First-principles data

compound & case & theory & remark & result \\
\hline
one Cl atom on free-standing pristine monolayer 1H-WS2 & at the transition state for passing through & r2SCAN+rVV10 & - & harmonic wavenumber of the guest with the sheet held still (highest mode) 574 cm-1; harmonic wavenumber of the guest with the sheet held still (2nd highest mode) 571 cm-1; harmonic wavenumber of the guest with the sheet held still (3rd highest mode) 182 cm-1 \\
amorphous SiO2 with 4.1 OH per nm² & reaction [CH3O3S]* + HfCl4 → Cl* + [CH3O3S]HfCl3 at a full inhibitor layer of methanesulfonic acid (bound by MeSO3H + OH* → CH3SO3* + H2O; 3.4 per nm²), 1.45 nm² cell & r2SCAN+rVV10 & one patch of a glass that a learned potential made; the slab has a lower form & Bader charge of the reacting Si atom at the transition state 3.29 e; Bader charge of the reacting O atom at the transition state -1.47 e; Bader charge of the reacting Hf atom at the transition state 2.57 e; Bader charge of the reacting Cl atom at the transition state -0.71 e \\
(001) SnF$_{4}$ surface & reaction Sn(OCH3)* + 3 F* → Sn vacancy + SnF3(OCH3)(g) at a top Sn atom (originally bonded to 6 F), 1.65 nm² surface cell & rev-vdW-DF2//r2SCAN+rVV10 & not checked against measurements & desorption energy of the etch product 3.45 eV \\
c-CeO$_{2}$(111) (fluorite, Fm-3m, free-standing slab, 5 cation layers) & 7 H$_{2}$O adsorbed on each surface per 51 Å² cell & PBEsol on r2SCAN+rVV10 geometries & not checked against measurements & energy relative to the bulk cubic (fluorite, Fm-3m) phase and free H2O at 0 K -259.6 meV per cation \\
a-Al$_{2}$O$_{3}$ with OH coverage of 7.2 nm⁻² & C atom (bonded to 2 O and C) of intact adsorbed EtCOOH, 0.90 nm⁻² coverage & HSE06 ΔSCF on r2SCAN+rVV10 geometries & not checked against measurements; one small patch, and a learned potential made the glass; the surface is metastable, as it has a lower form; less sure, as electrons probably drifted into a level that the hole pulls down & core-level C 1s binding-energy shift (relative to C bonded to 2 O and C in gaseous EtCOOH) 0.05 eV \\
Sm-type lithium metal & geometry optimized at the r²SCAN level & DFT-HSE06 & - & ballistic conductance per area (across the (0001) plane) 0.786 ×10¹⁵ S/m²; ballistic conductance per area (across the (10-10) plane) 0.755 ×10¹⁵ S/m²; ballistic conductance per area (across the (11-20) plane) 0.778 ×10¹⁵ S/m²; ballistic conductance per area (across the (10-11) plane) 0.755 ×10¹⁵ S/m² \\
gas-phase dissociative ionization e⁻ + Rh(iPr-amd)(CO) → Rh(CO) + iPr-amd⁺ (rearranged) + 2 e⁻ & iPr-amd: N,N'-diisopropylacetamidinato & r2SCAN-D4//ωB97X-D3(BJ) & not checked against measurements & thermochemical threshold energy at 0 K 9.06 eV \\
dissociative (e,2e) reaction of gas-phase WF$_{4}$(OH) leading to neutral WF$_{3}$(OH) and the F⁺ ion & - & ωB97M-V//ωB97X-D3(BJ) & not checked against measurements & thermochemical threshold energy at 0 K 22.21 eV \\